r2SCAN meta-GGA run on orthorhombic In1 Nb1 O4 [Cmmm, No. 65] finished: average Bader volume per In atom = 11.3 Å³, average Bader volume per Nb atom = 9.1 Å³, average Bader volume per O atom = 13.4 Å³
r2SCAN+rVV10 run on monoclinic C8H12O6P2 [P21/c, No. 14] finished: average Bader volume per C atom = 10.8 Å³, average Bader volume per H atom = 4.6 Å³, average Bader volume per P atom = 3.5 Å³, average Bader volume per O atom = 17.8 Å³
r2SCAN+rVV10 run on orthorhombic Cs2 Nb1 Te3 [Cmcm, No. 63] finished: average Bader volume per Cs atom = 41.4 Å³, average Bader volume per Nb atom = 18.2 Å³, average Bader volume per Te atom = 51.8 Å³
r2SCAN meta-GGA run on YMgPd4Ga2 [R-3m] finished: average Bader volume per Y atom = 14.6 Å³, average Bader volume per Mg atom = 5.1 Å³, average Bader volume per Pd atom = 21.0 Å³, average Bader volume per Ga atom = 15.0 Å³
r2SCAN meta-GGA run on CaLaPd4Ga2 [P-6m2] finished: average Bader volume per Ca atom = 13.7 Å³, average Bader volume per La atom = 22.0 Å³, average Bader volume per Pd atom = 22.2 Å³, average Bader volume per Ga atom = 17.5 Å³
r2SCAN+rVV10 run on cubic ordered CdTe0.75Se0.25 [P-43m, No. 215] finished: average Bader volume per Cd atom = 24.0 Å³, average Bader volume per Te atom = 44.0 Å³, average Bader volume per Se atom = 36.0 Å³
r2SCAN+rVV10 run on triclinic C13H10CrO5 [P-1, No. 2] finished: average Bader volume per Cr atom = 9.0 Å³, average Bader volume per H atom = 5.9 Å³, average Bader volume per C atom = 9.7 Å³, average Bader volume per O atom = 18.4 Å³
r2SCAN+rVV10 run on C6H2N10O10 [P21/c] finished: average Bader volume per C atom = 6.7 Å³, average Bader volume per H atom = 4.9 Å³, average Bader volume per O atom = 15.2 Å³, average Bader volume per N atom = 10.7 Å³